First-principles data

At the HSE06, as a correction to r2SCAN+rVV10 level, the (11-20) facet of magnesium metagermanate (MgGeO3) (R3c, no. 161) (against: InP) shows an ionization energy (HSE06) of 8.96 eV and an E_vac − EC (HSE06) of 4.28 eV.